Crystal	Space group	Functional	Result
tetragonal V₁₄MoRu	#123	r²SCAN	(ρλ)_max (worst transport axis) 5.38 ×10⁻¹⁶ Ω m²; current spin polarisation P -3 %
trigonal Ni₂Se₃	#163	r²SCAN	(ρλ)_max (worst transport axis) 34.2 ×10⁻¹⁶ Ω m²; current spin polarisation P 2 %
hexagonal ScOsGe	#189	r²SCAN	(ρλ)_max (worst transport axis) 326 ×10⁻¹⁶ Ω m²
NiRh4	Immm	r²SCAN	(ρλ)_max (worst transport axis) 6.30 ×10⁻¹⁶ Ω m²; current spin polarisation P -30 %
monoclinic Pt₃CuB	#12	r²SCAN	(ρλ)_max (worst transport axis) 14.7 ×10⁻¹⁶ Ω m²
orthorhombic Sr₂Au₅Si₃	#72	r²SCAN	(ρλ)_max (worst transport axis) 29.4 ×10⁻¹⁶ Ω m²
hexagonal YCoP	#194	r²SCAN	(ρλ)_max (worst transport axis) 58.5 ×10⁻¹⁶ Ω m²; current spin polarisation P 15 %
tetragonal Ti₂V₂Ni	#139	r²SCAN	(ρλ)_max (worst transport axis) 20.2 ×10⁻¹⁶ Ω m²
Pd2Cu5Si	Pbam	r²SCAN	(ρλ)_max (worst transport axis) 15.6 ×10⁻¹⁶ Ω m²
MgAg7Al4	P-3m1	r²SCAN	(ρλ)_max (worst transport axis) 14.1 ×10⁻¹⁶ Ω m²
NbAu8Al2	C2/m	r²SCAN	(ρλ)_max (worst transport axis) 21.7 ×10⁻¹⁶ Ω m²
Sc4GeSe3	Cmmm	r²SCAN	(ρλ)_max (worst transport axis) 17.5 ×10⁻¹⁶ Ω m²
BaPd4P2	Cmmm	r²SCAN	(ρλ)_max (worst transport axis) 22.6 ×10⁻¹⁶ Ω m²
rhombohedral K₂MgRh₂O₆	#148	r²SCAN	(ρλ)_max (worst transport axis) 992 ×10⁻¹⁶ Ω m²; current spin polarisation P -100 %
Ba2SrAl2Sn2	Immm	r²SCAN	(ρλ)_max (worst transport axis) 370 ×10⁻¹⁶ Ω m²
ScMg3Co8	P3m1	r²SCAN	(ρλ)_max (worst transport axis) 13.7 ×10⁻¹⁶ Ω m²; current spin polarisation P 46 %